## monoclinic ZrO2, space group P21/c, doped with lanthanum (12.5% of cation sites) and containing 3.12% compensating oxygen vacancies, zero stress, one Zr28La4O62 special quasirandom structure (SQS)
HSE06 results
one third of the trace of the static dielectric tensor at fixed strain: 20.8
lowest principal static dielectric constant at constant strain: 18.1
intermediate principal static dielectric constant (strain-clamped): 21.2
highest principal static relative permittivity at constant strain: 23.0

## tetragonal (P42/nmc) ZrO2:Tm with Tm at a cation-site fraction of 12.5% and compensating V_O at an O-site fraction of 3.12%, zero stress, one Zr28Tm4O62 special quasirandom structure (SQS)
r2SCAN+rVV10 results
remark: this method missed its lab check
one third of the trace of the static dielectric tensor at fixed strain: 33.1
lowest principal static dielectric constant at constant strain: 24.5
intermediate principal static dielectric constant (strain-clamped): 36.5
highest principal static relative permittivity at constant strain: 38.2

## O-deficient orthorhombic Pca2_1 ZrO2 with uncompensated vacancies on 1.56% of the O sites, epitaxial (001) film, in-plane biaxial strain of -2%, Zr32O63 supercell
r²SCAN results
remark: not checked against measurements
one third of the trace of the static dielectric tensor at fixed strain: 24.1
out-of-plane static relative permittivity of the film, strain-clamped: 26.6
tr(ε_∞)/3: 5.26
κ along the long axis a (static, fixed strain): 20.7
low-frequency dielectric constant along [010], clamped cell: 25.0
static dielectric constant parallel to the polarization axis c at constant strain: 26.6

## monoclinic (P21/c) HfO2 with Ga on 9.38% of the cation sites and P on 9.38% of the cation sites, stress-free, one quasi-random Hf26Ga3P3O64 cell
PBEsol results
one third of the trace of the static dielectric tensor at fixed strain: 17.8
lowest principal static dielectric constant at constant strain: 15.4
intermediate principal static dielectric constant (strain-clamped): 17.1
highest principal static relative permittivity at constant strain: 21.0

## dual cation-doped m-ZrO2 (P21/c) with Al on 12.5% and Si on 6.25% of cation sites and charge-compensating vacancies on 3.12% of O sites, zero stress, one Zr26Al4Si2O62 special quasirandom structure (SQS)
r2SCAN+rVV10 results
remark: linear only in small fields
one third of the trace of the static dielectric tensor at fixed strain: 20.3
lowest principal static dielectric constant at constant strain: 18.1
intermediate principal static dielectric constant (strain-clamped): 21.1
highest principal static relative permittivity at constant strain: 21.8

## rutile-structured TiO2 with 1 aluminum substituted for titanium and 1 interstitially incorporated hydrogen per 8 formula units, (001) film, 0% biaxial misfit strain, most stable of the configurations tested, P1 phase, ideal rutile frame with a ≤ b, mechanically clamped single domain at 0 K
PBEsol results
remark: the same calculation in r2SCAN+rVV10 missed its lab check; undoped rutile TiO2 comes out much too soft
orientationally averaged static dielectric constant: 120
out-of-plane ε(0): 178
static dielectric constant ε_0 in the a direction: 85.0
b-axis static dielectric constant: 96.7
static permittivity ε_c: 178

## perovskite SrTiO3 with 1 Ge for Ti in 8 formula units, stress-free, space group R-3, pseudocubic axes a ≤ b ≤ c, single domain at 0 K and fixed strain
r2SCAN+rVV10 with PBEsol's Born charges and ε∞ results
remark: this method missed its lab check; a very soft mode makes the permittivity uncertain along one axis; functionals disagree over twofold along one direction; functionals disagree on whether it's polar; its symmetry isn't settled; omits the quantum motion that keeps real SrTiO3 non-polar
orientationally averaged static dielectric constant: 500
static dielectric constant ε_0 in the a direction: 500
b-axis static dielectric constant: 500
static permittivity ε_c: 500

## tetragonal HfO2 (P42/nmc) with Si on 12.5% of cation sites in a layer-by-layer filling of adjacent cation planes normal to the polar phase's b axis, unstrained Hf28Si4O64 supercell
HSE06 results
remark: the same calculation in r2SCAN+rVV10 missed its lab check
one third of the trace of the static dielectric tensor at fixed strain: 29.9
lowest principal static dielectric constant at constant strain: 23.4
intermediate principal static dielectric constant (strain-clamped): 31.5
highest principal static relative permittivity at constant strain: 35.0

## rutile TiO2 with 3 Ga for Ti and 1 interstitial Ga in 12 formula units, lowest arrangement found, stress-free, space group P1, the ideal rutile cell's axes a ≤ b, single domain at 0 K and fixed strain
r2SCAN+rVV10 with PBEsol's Born charges and ε∞ results
remark: this method missed its lab check; the rutile cell can't hold a distortion that may lower it; undoped rutile TiO2 comes out much too soft
orientationally averaged static dielectric constant: 64.6
static dielectric constant ε_0 in the a direction: 56.3
b-axis static dielectric constant: 56.2
static permittivity ε_c: 81.1

## dual cation-doped m-ZrO2 (P21/c) with Gd on 12.5% and Ti on 6.25% of cation sites and charge-compensating vacancies on 3.12% of O sites, zero stress, one Zr26Gd4Ti2O62 special quasirandom structure (SQS)
PBEsol results
one third of the trace of the static dielectric tensor at fixed strain: 21.9
lowest principal static dielectric constant at constant strain: 17.4
intermediate principal static dielectric constant (strain-clamped): 22.3
highest principal static relative permittivity at constant strain: 26.0

## tetragonal (P42/nmc) HfO2 with Sc on 12.5% of the cation sites and Nb on 12.5% of the cation sites, stress-free, one quasi-random Hf24Sc4Nb4O64 cell
r2SCAN+rVV10 results
remark: this method missed its lab check; the tetragonal cell is distorted, and is tetragonal only on average
one third of the trace of the static dielectric tensor at fixed strain: 42.8
lowest principal static dielectric constant at constant strain: 18.8
intermediate principal static dielectric constant (strain-clamped): 47.8
highest principal static relative permittivity at constant strain: 61.9

## polar orthorhombic (Pca21) ZrO2 with 6.25% Si on the cation sites, the dopants filling adjacent cation planes in turn, normal to the b axis, unstrained Zr30Si2O64 supercell
r²SCAN results
one third of the trace of the static dielectric tensor at fixed strain: 29.7
κ along the long axis a (static, fixed strain): 21.3
low-frequency dielectric constant along [010], clamped cell: 31.0
static dielectric constant parallel to the polarization axis c at constant strain: 36.7

## polar orthorhombic (Pca21) ZrO2 with Ba on 3.12% of the cation sites and Nb on 6.25% of the cation sites, stress-free, one quasi-random Zr29Nb2BaO64 cell
LDA results
one third of the trace of the static dielectric tensor at fixed strain: 26.4
κ along the long axis a (static, fixed strain): 23.0
low-frequency dielectric constant along [010], clamped cell: 29.3
static dielectric constant parallel to the polarization axis c at constant strain: 26.8

## m-HfO2 (P21/c), pinned to the (101) surface mesh of the polar phase at -1% biaxial strain, own lowest-energy film orientation
LDA results
remark: not checked against measurements; the monoclinic phase is strongly distorted; functionals disagree widely
one third of the trace of the static dielectric tensor at fixed strain: 31.0
static permittivity normal to the film (at fixed strain, with its long axis at about 45° to the film's normal, its twofold axis in the film's plane and the normal within its acute angle): 24.0
lowest principal static dielectric constant at constant strain: 15.8
intermediate principal static dielectric constant (strain-clamped): 24.2
highest principal static relative permittivity at constant strain: 52.9

## polar orthorhombic (Pca21) HfO2 with Gd on 6.25% of the cation sites and compensating vacancies on 1.56% of the O sites, stress-free, one quasi-random Hf30Gd2O63 cell
HSE06 results
one third of the trace of the static dielectric tensor at fixed strain: 21.2
κ along the long axis a (static, fixed strain): 18.6
low-frequency dielectric constant along [010], clamped cell: 22.4
static dielectric constant parallel to the polarization axis c at constant strain: 22.5

## a (110) superlattice of rutile TiO2 and SiO2, 1 and 3 cation planes in turn, stress-free, space group Pmm2, the ideal rutile cell's axes a ≤ b, single domain at 0 K and fixed strain
PBEsol results
remark: the same calculation in r2SCAN+rVV10 missed its lab check; its symmetry isn't settled; undoped rutile TiO2 comes out much too soft
orientationally averaged static dielectric constant: 18.7
static dielectric constant along the stacking direction: 17.2
static dielectric constant ε_0 in the a direction: 18.7
b-axis static dielectric constant: 18.7
static permittivity ε_c: 18.6